Relaxed structures from a DFT study of an O vacancy near the interface of monoclinic ZrO2(001) on amorphous SiO2

They can include metastable forms and reference structures, such as a clean host or a free molecule. Learned potentials proposed many of the starting structures, and made any amorphous part.

A periodic cell (O177Si39Zr50), relaxed in HSE06:
266
Lattice="11.5549 0 0 0.1303 11.6515 0 0 0 26.6745" pbc="T T T"
O 10.605 1.861 0.145
O 0.531 4.131 0.111
O 8.04 8.972 0.139
O 3.488 11.422 0.101
O 1.179 6.811 0.238
O 2.901 8.704 0.152
O 6.237 4.168 0.358
O 0.601 9.39 0.526
O 2.802 2.3 0.555
O 9.706 5.368 0.583
O 7.51 0.284 0.657
Zr 5.754 11.482 0.679
O 5.45 6.989 1.003
Zr 10.088 9.093 1.003
Zr 3.506 6.813 1.093
Zr 0.802 2.259 1.279
Zr 7.813 4.52 1.305
Zr 9.195 0.799 1.431
Zr 4.773 3.203 1.432
Zr 0.128 5.647 1.629
Zr 2.438 10.194 1.586
Zr 6.874 8.036 1.701
O 1.214 0.33 1.821
O 3.627 4.879 1.796
O 8.388 2.716 1.856
O 5.885 9.793 1.894
O 10.739 7.426 2.059
O 5.506 1.466 2.4
O 10.201 10.799 2.434
O 7.729 6.251 2.544
O 0.906 3.827 2.596
O 3.305 8.454 2.624
O 8.714 8.735 2.75
O 10.921 1.763 2.785
O 1.761 6.331 2.82
O 3.907 11.051 2.812
O 6.361 4.034 2.879
O 8.192 0.562 3.313
O 3.57 2.868 3.288
O 10.4 5.174 3.268
O 1.255 9.827 3.298
Zr 0.223 0.011 3.7
Zr 7.211 2.308 3.742
Zr 2.655 4.642 3.742
Zr 9.578 7.05 3.764
Zr 4.905 9.422 3.753
Zr 4.012 1.052 4.064
Zr 8.747 10.393 4.12
Zr 10.946 3.393 4.198
Zr 6.379 5.738 4.201
Zr 1.798 8.018 4.163
O 1.96 0.786 4.456
O 4.375 5.471 4.476
O 6.731 10.073 4.503
O 8.937 3.057 4.556
O 11.336 7.609 4.614
O 5.902 1.331 5.071
O 1.308 3.67 5.147
O 10.625 10.653 5.076
O 8.275 5.985 5.162
O 3.687 8.32 5.179
O 11.258 1.478 5.384
O 6.679 3.796 5.443
O 2.108 6.117 5.445
O 9.064 8.45 5.422
O 4.447 10.812 5.393
O 3.623 2.067 5.947
O 1.391 9.052 5.948
O 8.351 11.413 5.947
O 10.582 4.43 5.998
O 5.999 6.719 6.021
Zr 1.613 1.744 6.334
Zr 6.347 11.042 6.336
Zr 8.554 4.084 6.4
Zr 3.966 6.418 6.408
Zr 10.96 8.681 6.396
Zr 9.981 0.418 6.741
Zr 5.358 2.768 6.752
Zr 0.784 5.103 6.825
Zr 7.767 7.411 6.817
Zr 3.151 9.739 6.772
O 2.175 11.537 7.083
O 9.065 2.258 7.189
O 4.427 4.586 7.171
O 6.807 9.206 7.158
O 11.428 6.91 7.285
O 6.245 1.063 7.695
O 10.961 10.37 7.674
O 1.659 3.392 7.755
O 8.63 5.714 7.808
O 4.03 8.032 7.795
O 0.123 1.289 7.998
O 7.1 3.647 8.044
O 4.847 10.593 7.978
O 2.486 5.959 8.076
O 9.451 8.249 8.086
O 8.879 0.078 8.55
O 2.024 9.378 8.537
O 4.311 2.461 8.58
O 11.236 4.742 8.662
O 6.697 7.08 8.7
Zr 1.11 11.204 8.926
Zr 7.985 1.889 8.954
Zr 3.354 4.249 9.017
Zr 5.726 8.88 8.989
Zr 10.321 6.567 9.126
Zr 4.741 0.609 9.32
Zr 0.161 2.922 9.418
Zr 9.452 9.922 9.389
Zr 7.161 5.253 9.472
Zr 2.512 7.625 9.483
O 2.735 0.252 9.707
O 7.464 9.586 9.79
O 9.721 2.437 9.937
O 5.148 4.93 9.911
O 0.54 7.163 9.965
O 11.329 10.225 10.232
O 6.631 0.855 10.293
O 2.027 3.211 10.347
O 9.018 5.415 10.44
O 4.441 7.808 10.423
O 0.483 0.991 10.607
O 7.407 3.314 10.578
O 5.201 10.304 10.563
O 2.868 5.636 10.673
O 9.785 7.957 10.796
O 4.353 1.633 11.106
O 2.122 8.919 11.14
O 9.036 11.044 11.18
O 11.336 3.907 11.298
Zr 2.341 1.213 11.58
Zr 9.287 3.656 11.642
O 6.753 6.194 11.578
Zr 4.75 5.969 11.671
Zr 7.124 10.539 11.664
Zr 6.175 2.22 11.829
Zr 0.113 8.317 11.762
Zr 3.871 9.544 11.93
Zr 10.832 11.63 11.882
Zr 1.568 4.63 12.072
O 7.605 8.84 12.445
O 3.046 11.231 12.375
O 5.038 3.875 12.54
Zr 8.476 7.101 12.469
O 1.474 6.933 12.605
O 11.082 9.915 12.733
O 7.246 0.69 12.929
O 9.691 1.647 12.883
O 2.57 2.915 12.901
O 4.013 7.785 13.04
O 7.673 3.091 13.087
O 9.433 4.977 13.147
O 5.494 10.612 13.134
O 0.68 0.618 13.221
O 3.309 5.454 13.308
O 10.568 7.116 13.253
O 4.795 1.608 13.648
Si 4.031 3.118 13.588
Si 2.731 6.943 13.619
Si 8.288 1.719 13.701
O 0.475 4.83 13.68
Si 10.674 5.621 13.989
Si 5.048 0.061 14.277
O 1.587 9.876 14.308
O 8.153 7.004 14.453
Si 0.815 11.336 14.529
O 3.951 3.572 15.092
O 2.304 7.46 15.097
O 10.867 11.06 15.121
O 3.924 11.169 15.094
O 8.197 1.696 15.325
O 6.137 0.255 15.44
O 10.511 5.401 15.589
Si 1.635 8.856 15.582
O 9.078 9.145 15.679
O 1.493 0.348 15.787
Si 8.328 7.706 15.881
O 0.104 8.722 16.063
Si 10.463 9.832 16.11
Si 6.892 1.389 16.29
Si 2.919 11.189 16.339
O 5.994 2.736 16.52
O 6.882 7.913 16.547
Si 4.602 3.588 16.555
O 2.52 9.646 16.696
O 4.752 5.153 16.908
Si 10.368 5.857 17.132
O 9.139 6.897 17.055
O 3.491 2.934 17.518
O 3.411 0.288 17.611
O 0.182 6.568 17.617
O 10.348 10.41 17.596
O 7.22 0.755 17.739
O 4.645 7.732 17.72
Si 6.142 8.365 17.891
Si 4.223 6.192 18.038
O 6.357 9.957 17.992
O 10.13 4.692 18.276
O 2.642 6.087 18.271
Si 3.071 1.664 18.403
O 1.502 1.671 18.752
Si 7.078 11.174 18.783
Si 1.19 6.435 18.865
Si 10.136 10.709 19.155
O 6.684 7.752 19.303
O 5.001 5.723 19.371
O 8.532 10.806 19.42
O 10.789 0.419 19.518
O 3.996 1.727 19.707
O 1.254 7.808 19.694
Si 10.798 4.409 19.759
O 0.62 5.265 19.826
Si 0.385 1.476 19.912
O 6.016 11.523 19.948
O 10.818 9.53 20.038
O 11.165 2.874 20.06
Si 6.169 6.489 20.167
O 7.407 5.502 20.412
O 1.826 10.204 20.52
Si 0.707 9.021 20.581
Si 4.836 0.814 20.73
O 9.821 4.845 20.977
O 1.183 0.987 21.258
O 3.69 0.002 21.581
O 5.8 1.787 21.572
Si 8.364 5.029 21.622
O 5.5 6.886 21.597
Si 2.218 11.326 21.637
O 5.25 4.276 22.115
O 0.555 8.584 22.139
O 7.759 3.619 22.213
Si 6.25 3.048 22.45
Si 5.081 5.779 22.702
O 8.363 6.207 22.762
O 1.763 10.695 23.083
O 3.6 5.908 23.274
Si 0.787 9.432 23.497
O 6.063 2.504 23.973
O 6.076 5.934 23.965
Si 7.491 6.67 24.066
O 10.923 9.935 24.06
O 7.26 8.244 24.331
O 10.243 0.726 24.433
O 11.377 3.016 24.522
O 1.742 4.751 24.504
O 8.411 10.506 24.563
O 3.543 1.474 24.68
Si 3.259 5.231 24.715
O 1.376 8.499 24.68
O 10.803 5.527 24.872
Si 9.932 10.88 24.892
Si 4.825 2.462 24.99
O 4.178 3.931 25.055
Si 0.354 4.401 25.176
Si 11.211 1.638 25.304
O 8.238 6.079 25.38
Si 7.406 9.505 25.362
O 1.149 1.081 25.763
O 6.059 10.287 25.765
O 3.501 6.251 25.889
Si 9.771 6.256 25.875
Si 2.783 1.107 26.07
O 10.218 7.766 26.108
Si 1.409 8.294 26.282
O 5.253 1.85 26.447
O 10.069 10.87 26.511

A periodic cell (O355Si78Zr100, charge +2), relaxed in HSE06:
533
Lattice="11.6852 11.6515 0 -11.4247 11.6515 0 0 0 26.6745" pbc="T T T"
O 2.882 8.721 0.14
O -3.511 8.886 0.119
O 7.975 8.857 0.063
O 3.479 11.432 0.094
O -8 11.459 0.137
O -0.813 13.508 0.149
O 0.689 15.791 0.09
O 3.074 20.376 0.128
O -0.896 1.861 0.15
O 0.544 4.147 0.175
O 1.33 18.497 0.243
O 1.242 6.828 0.263
O 6.355 15.817 0.356
O -5.151 16.003 0.409
O 0.584 9.395 0.528
O 2.946 13.959 0.537
O -1.664 17.045 0.528
O 0.781 21.068 0.5
O -1.851 5.346 0.556
Zr 5.767 11.507 0.634
O -8.595 13.986 0.573
Zr -5.77 11.49 0.69
O -3.888 11.926 0.655
O 7.66 11.884 0.681
O -6.072 7.068 0.822
Zr -1.483 9.079 1.01
Zr 3.694 18.472 1.021
Zr -1.214 20.767 0.969
Zr 3.118 6.812 1.213
Zr 0.835 2.241 1.314
Zr -3.742 4.505 1.293
Zr 0.943 13.918 1.266
Zr -3.505 16.166 1.294
Zr -2.206 12.435 1.436
Zr 9.35 12.447 1.441
Zr 4.898 14.853 1.42
Zr -6.594 14.908 1.458
Zr -9.067 10.193 1.599
Zr 2.415 10.223 1.572
Zr 0.296 17.303 1.609
Zr 0.006 5.582 1.678
Zr -4.685 8.05 1.697
Zr 7.081 8.142 1.766
O 5.884 9.717 1.812
O -10.175 11.972 1.841
O 1.348 11.983 1.81
O -3.026 14.342 1.847
O 8.524 14.347 1.845
O 3.809 16.572 1.806
O 3.738 5 1.884
O -5.625 9.818 1.918
O -0.829 7.407 2.068
O -0.693 19.097 2.055
O -1.345 10.777 2.437
O 10.209 10.768 2.436
O -5.905 13.149 2.415
O 5.622 13.096 2.373
O -3.616 17.9 2.442
O -3.758 6.215 2.5
O 0.888 3.808 2.638
O 3.245 8.415 2.594
O -8.223 8.45 2.616
O 1.046 15.48 2.578
O 8.667 8.749 2.746
O -0.627 1.727 2.797
O 1.709 6.301 2.803
O -2.86 8.731 2.754
O 3.916 10.997 2.809
O -7.634 11.053 2.841
O -0.491 13.41 2.78
O 1.879 17.976 2.832
O -5.027 15.682 2.884
O 6.496 15.679 2.874
O 5.746 7.504 3.202
O -1.019 16.812 3.232
O -1.189 5.142 3.28
O 1.257 9.832 3.301
O -3.213 12.211 3.319
O 8.332 12.208 3.312
O -7.872 14.529 3.252
O 3.692 14.513 3.261
O 1.398 21.462 3.283
O -5.608 7.65 3.533
Zr 4.867 9.393 3.748
Zr -11.172 11.646 3.718
Zr 0.348 11.665 3.712
Zr 7.34 13.962 3.743
Zr 2.794 16.301 3.747
Zr 2.649 4.623 3.791
Zr -2.014 7.044 3.777
Zr -6.649 9.433 3.807
Zr -4.199 13.949 3.753
Zr -1.79 18.654 3.781
Zr -2.81 10.397 4.137
Zr -7.404 12.725 4.074
Zr 4.137 12.705 4.05
Zr -0.61 3.349 4.24
Zr -5.187 5.739 4.213
Zr 1.742 8.027 4.203
Zr 8.755 10.424 4.156
Zr -0.463 15.034 4.199
Zr -5.073 17.371 4.186
Zr 1.952 19.659 4.171
O 2.095 12.425 4.443
O 6.719 9.997 4.454
O -4.824 10.112 4.51
O -9.454 12.438 4.467
O -2.475 14.708 4.548
O 4.503 17.071 4.519
O -2.62 3.031 4.563
O 4.37 5.357 4.565
O -0.243 7.59 4.624
O -0.071 19.233 4.616
O 6.03 12.964 5.046
O -0.93 10.655 5.083
O 10.627 10.662 5.085
O -5.519 12.994 5.079
O 1.445 15.319 5.138
O -3.169 17.643 5.109
O 1.311 3.665 5.174
O -3.285 5.981 5.161
O -7.877 8.329 5.204
O 3.652 8.327 5.162
O -0.285 1.477 5.398
O 2.1 6.12 5.438
O -2.514 8.445 5.42
O -7.107 10.811 5.402
O 4.449 10.782 5.362
O -0.159 13.132 5.38
O 6.807 15.44 5.433
O -4.74 15.468 5.44
O 2.242 17.771 5.447
O -2.348 20.089 5.401
O 8.334 11.403 5.938
O -7.799 13.748 5.934
O 3.758 13.706 5.924
O 1.512 20.717 5.937
O -0.982 4.418 6.005
O 5.989 6.751 5.978
O 1.362 9.049 5.955
O -3.202 11.41 5.96
O -0.843 16.107 5.968
O -5.553 6.645 6.092
Zr 6.325 11.029 6.332
Zr 1.748 13.39 6.339
Zr 1.622 1.74 6.363
Zr -3.013 4.076 6.414
Zr 3.963 6.398 6.427
Zr -0.629 8.675 6.42
Zr -5.206 11.043 6.363
Zr -2.864 15.731 6.4
Zr 4.096 18.048 6.439
Zr -0.46 20.328 6.409
Zr -3.805 7.398 6.847
Zr -8.412 9.731 6.798
Zr 3.138 9.731 6.783
Zr -1.441 12.071 6.757
Zr 10.113 12.068 6.767
Zr -6.06 14.431 6.767
Zr 5.485 14.411 6.754
Zr 0.918 16.751 6.829
Zr -3.662 19.061 6.813
Zr 0.772 5.098 6.852
O 6.808 9.208 7.145
O -9.371 11.539 7.097
O 2.177 11.53 7.076
O 4.454 4.6 7.215
O -4.768 9.193 7.153
O -2.357 13.914 7.184
O 9.189 13.901 7.189
O 4.546 16.213 7.184
O -0.136 6.907 7.291
O 0.012 18.564 7.287
O -0.603 10.36 7.68
O -5.184 12.718 7.698
O 6.364 12.691 7.677
O 1.784 15.032 7.746
O -0.468 22.012 7.679
O 1.654 3.382 7.771
O -2.932 5.698 7.816
O -7.53 8.023 7.811
O 4.024 8.025 7.785
O -2.801 17.366 7.778
O 0.114 1.277 8.006
O -6.712 10.591 7.988
O 4.837 10.582 7.959
O 0.253 12.929 7.994
O -4.325 15.293 8.042
O 7.22 15.281 8.042
O 2.478 5.947 8.076
O -2.114 8.244 8.086
O 2.615 17.597 8.081
O -1.98 19.894 8.074
O 2.019 9.371 8.533
O 9.003 11.72 8.545
O 2.142 21.02 8.538
O -2.543 11.733 8.553
O -7.126 14.105 8.575
O 4.433 14.094 8.568
O -0.196 16.387 8.645
O -0.322 4.738 8.668
O -4.844 7.086 8.731
O 6.686 7.072 8.676
Zr -10.446 11.199 8.946
Zr 1.105 11.199 8.935
Zr 3.353 4.246 9.04
Zr -5.836 8.878 9.009
Zr 5.721 8.874 8.989
Zr -3.443 13.54 8.964
Zr 8.112 13.534 8.964
Zr 3.485 15.888 9.03
Zr -1.243 6.564 9.144
Zr -1.105 18.214 9.128
Zr -6.693 12.26 9.335
Zr 4.862 12.251 9.322
Zr 0.158 2.917 9.439
Zr -2.107 9.919 9.405
Zr 9.448 9.907 9.4
Zr 0.286 14.57 9.42
Zr -4.4 5.246 9.491
Zr 2.507 7.619 9.497
Zr -4.271 16.902 9.475
Zr 2.642 19.267 9.502
O -8.696 11.9 9.719
O 2.859 11.896 9.702
O -4.099 9.603 9.782
O 7.457 9.577 9.783
O -1.84 2.431 9.936
O -1.707 14.085 9.932
O -6.278 16.57 9.926
O 5.274 16.57 9.915
O 0.536 7.152 9.971
O 0.667 18.801 9.97
O -0.224 10.225 10.235
O -0.098 21.875 10.236
O -4.798 12.51 10.296
O 6.755 12.506 10.287
O 2.152 14.859 10.343
O 2.025 3.211 10.363
O -2.538 5.413 10.446
O -7.113 7.805 10.434
O 4.443 7.807 10.416
O -2.408 17.059 10.414
O 0.478 0.99 10.614
O -6.361 10.303 10.573
O 5.194 10.304 10.553
O 0.608 12.641 10.604
O -4.019 14.965 10.579
O 7.536 14.961 10.581
O 2.869 5.64 10.679
O 2.999 17.286 10.676
O -1.773 7.964 10.787
O -1.643 19.615 10.781
O 2.122 8.909 11.138
O -7.078 13.286 11.111
O 4.476 13.284 11.096
O 2.253 20.566 11.142
O -2.52 11.042 11.184
O 9.031 11.042 11.173
O -0.224 3.899 11.304
O -0.094 15.559 11.287
O -4.806 6.176 11.578
Zr -9.09 12.864 11.602
Zr 2.465 12.863 11.585
Zr -2.142 15.304 11.644
O -4.67 17.845 11.567
Zr -2.273 3.649 11.656
Zr 4.75 5.963 11.687
Zr -4.436 10.543 11.672
Zr 7.118 10.541 11.662
Zr 4.875 17.612 11.688
Zr 0.108 8.313 11.77
Zr -5.253 13.873 11.839
Zr 6.297 13.87 11.834
Zr 0.24 19.966 11.766
Zr -7.683 9.54 11.947
Zr 3.873 9.541 11.931
Zr -0.724 11.63 11.891
Zr 10.825 11.628 11.892
Zr 1.566 4.63 12.09
Zr 1.693 16.28 12.075
O -3.968 8.834 12.428
O 7.595 8.844 12.441
O -8.511 11.226 12.379
O 3.04 11.224 12.362
Zr -3.092 7.096 12.476
O -6.389 15.53 12.544
O 5.161 15.525 12.543
Zr -2.959 18.758 12.478
O 1.469 6.933 12.616
O 1.602 18.581 12.608
O -0.478 9.911 12.733
O -0.355 21.561 12.732
O 2.571 2.916 12.917
O -4.177 12.343 12.93
O 7.373 12.34 12.924
O -1.735 13.305 12.877
O 9.814 13.301 12.88
O 2.695 14.564 12.897
O -7.543 7.77 13.043
O 4.015 7.776 13.032
O -6.062 10.617 13.139
O 5.489 10.616 13.126
O -3.752 14.744 13.088
O 7.795 14.74 13.089
O -2.003 16.64 13.13
O -2.133 4.975 13.15
O -0.999 7.113 13.244
O -10.743 12.266 13.22
O 0.816 12.271 13.215
O -0.863 18.771 13.242
O 3.303 5.453 13.315
O 3.429 17.096 13.315
Si 2.73 6.945 13.626
O 4.918 13.257 13.638
Si -7.391 14.774 13.602
Si 4.152 14.767 13.593
Si 2.855 18.588 13.627
O 0.462 4.827 13.683
O -6.63 13.262 13.655
Si -3.135 13.372 13.705
Si 8.412 13.368 13.705
O 0.59 16.476 13.669
Si -0.893 5.622 13.992
Si -0.761 17.277 13.979
O 1.591 9.884 14.306
Si -6.375 11.714 14.289
Si 5.177 11.713 14.276
O 1.716 21.526 14.305
O -3.422 7.007 14.447
Si -10.739 11.336 14.534
Si 0.822 11.345 14.531
O -3.278 18.658 14.45
O 2.312 7.471 15.099
O -0.684 11.069 15.113
O 10.865 11.062 15.113
O -7.63 11.166 15.1
O 3.923 11.163 15.088
O -7.45 15.247 15.098
O 4.067 15.21 15.097
O 2.428 19.109 15.1
O -3.221 13.347 15.326
O 8.328 13.346 15.325
O -5.282 11.908 15.445
O 6.266 11.915 15.435
O -1.056 5.414 15.589
Si 1.638 8.867 15.584
O -0.923 17.06 15.574
Si 1.759 20.507 15.583
O -2.47 9.143 15.65
O 9.071 9.146 15.669
O -9.93 11.999 15.788
O 1.631 12.013 15.783
Si -3.242 7.72 15.873
Si -3.101 19.36 15.883
O 0.105 8.73 16.054
Si -1.094 9.836 16.096
O 0.226 20.373 16.052
Si -0.969 21.484 16.101
Si -8.637 11.186 16.346
Si 2.924 11.199 16.339
Si -4.523 13.04 16.298
Si 7.02 13.048 16.291
O 6.876 7.905 16.546
O -4.686 7.959 16.53
O -5.42 14.386 16.528
O 6.127 14.398 16.511
Si -6.808 15.243 16.567
Si 4.734 15.248 16.556
O -9.043 9.645 16.698
O 2.516 9.66 16.7
O 4.779 5.149 16.941
O 4.882 16.818 16.887
O -2.449 6.898 17.048
Si -1.212 5.867 17.131
Si -1.057 17.509 17.119
O -2.286 18.55 17.051
O -7.933 14.582 17.507
O 3.634 14.603 17.536
O 0.145 6.596 17.622
O -1.225 10.411 17.581
O 10.342 10.411 17.586
O -8.012 11.935 17.617
O 3.559 11.955 17.601
O 0.311 18.222 17.604
O -6.913 7.74 17.719
O 4.63 7.742 17.696
O -4.191 12.405 17.743
O 7.343 12.415 17.74
Si -5.418 8.378 17.89
Si 6.124 8.375 17.878
Si 4.204 6.206 18.031
O -5.215 9.969 18.022
O 6.352 9.966 17.961
Si 4.351 17.849 18.026
O 2.617 6.092 18.209
O -1.288 16.327 18.242
O -1.438 4.692 18.265
O 2.771 17.742 18.258
Si -8.356 13.316 18.398
Si 3.211 13.322 18.404
O 1.499 1.669 18.739
O 1.641 13.318 18.744
Si 1.18 6.435 18.843
Si -4.472 11.182 18.796
Si 7.072 11.17 18.77
Si 1.318 18.083 18.853
Si -1.418 10.704 19.143
Si 10.129 10.707 19.144
O -4.858 7.739 19.284
O 6.647 7.779 19.306
O 4.929 5.776 19.407
O -3.019 10.801 19.427
O 8.525 10.8 19.409
O 5.129 17.369 19.355
O -0.626 12.059 19.507
O 10.914 12.066 19.51
Si -0.754 4.405 19.739
O 1.271 7.795 19.694
O -7.433 13.389 19.703
O 4.128 13.374 19.715
Si -0.624 16.046 19.724
O 1.379 19.452 19.691
O 0.628 5.252 19.798
O 0.748 16.907 19.805
Si 0.38 1.473 19.896
O 6.007 11.501 19.939
Si 0.52 13.12 19.899
O -0.398 2.87 20.044
O -0.73 9.518 20.013
O -5.516 11.561 19.969
O -0.259 14.516 20.045
O -0.613 21.178 20.027
Si -5.376 6.475 20.142
Si 6.131 6.519 20.17
O -4.144 5.477 20.383
O -4.059 17.167 20.379
O -9.733 10.203 20.508
O 1.83 10.196 20.515
Si 0.71 9.014 20.561
Si 0.832 20.672 20.566
Si 4.97 12.45 20.725
Si -6.593 12.483 20.732
O -1.624 16.486 20.922
O -1.719 4.848 20.965
O -10.246 12.64 21.245
O 1.315 12.633 21.25
Si -3.182 5.019 21.592
O -6.033 6.866 21.583
O 5.505 6.91 21.627
Si -9.337 11.331 21.615
Si 2.22 11.323 21.625
O 3.822 11.645 21.584
O -7.737 11.656 21.571
O 5.95 13.411 21.566
O -5.666 13.469 21.601
Si -3.073 16.696 21.563
O 0.543 8.582 22.123
O 5.396 15.9 22.099
O 0.679 20.245 22.13
O -3.697 15.311 22.186
O 7.909 15.258 22.195
O -6.231 15.953 22.161
Si 6.404 14.678 22.428
Si -5.198 14.736 22.454
Si 5.104 5.812 22.741
O -3.191 6.203 22.73
Si 5.229 17.406 22.676
O -3.022 17.894 22.686
O -9.784 10.708 23.07
O 1.756 10.694 23.076
O 3.743 17.528 23.244
O 3.681 6.019 23.437
Si 0.778 9.434 23.47
Si 0.931 21.097 23.476
O -5.47 5.909 23.951
Si -4.06 6.658 24.032
O 6.223 14.138 23.958
O -5.326 14.207 23.991
O -5.264 17.569 23.962
Si -3.872 18.352 23.992
O -0.633 9.925 24.067
O -0.481 21.606 24.065
O 7.267 8.275 24.236
O -4.311 8.229 24.307
O -1.195 12.366 24.445
O 10.423 12.411 24.446
O -0.107 14.68 24.525
O 1.902 16.304 24.459
O 0.012 3.023 24.551
O -3.148 10.48 24.573
O 8.433 10.53 24.562
O 1.857 4.919 24.728
O 1.368 8.491 24.66
O 3.69 13.121 24.667
O -7.814 13.17 24.729
Si 3.4 16.839 24.672
O 1.529 20.162 24.66
O -0.535 17.233 24.843
Si 3.403 5.33 24.88
O -0.703 5.499 24.88
Si -1.63 10.866 24.894
Si 9.956 10.911 24.878
Si 4.983 14.1 24.967
Si -6.535 14.16 25.035
O 4.345 15.571 25.055
Si 0.504 16.045 25.15
Si 0.443 4.428 25.234
O -7.174 15.629 25.165
Si -0.262 1.646 25.315
O -3.282 6.086 25.339
Si 7.399 9.509 25.291
Si -0.227 13.294 25.298
O -3.108 17.803 25.312
Si -4.157 9.47 25.351
O 6.07 10.306 25.72
O 1.28 12.759 25.745
Si -1.759 6.243 25.846
O -5.481 10.268 25.796
O -10.22 12.694 25.79
Si -1.588 17.949 25.828
O 3.583 17.874 25.847
Si 2.915 12.769 26.047
O 3.77 6.302 26.098
O -1.267 7.736 26.119
Si -8.594 12.785 26.098
O -1.155 19.465 26.087
Si 1.384 8.335 26.253
Si 1.589 19.96 26.252
O 5.411 13.48 26.426
O -1.496 10.844 26.517
O 10.069 10.876 26.505
O -6.083 13.575 26.495
